1. 4H-SiC (P63mc), Be on Si's site, 4H polytype, charge -1, spin 1/2, on the hexagonal site of Si, about Cs symmetry, nucleus: Si with 4 C at 1.86 to 1.90 Å, 1.86 Å from the atom with the most spin: PBEsol on HSE06 geometries (remark: the isotropic part lacks core polarization) isotropic part of the ²⁹Si hyperfine tensor 16.6 MHz, ²⁹Si dipolar hyperfine coupling T (A∥ = a_iso + 2T) 0.12 MHz